crystal & space group & functional & Rh 4d PDOS at EF (states/eV/Rh atom) & Zn 3d PDOS at EF (states/eV/Zn atom) \\
\hline
RhZn₅ & Immm, #71 & r2SCAN & 0.33 & 0.005 \\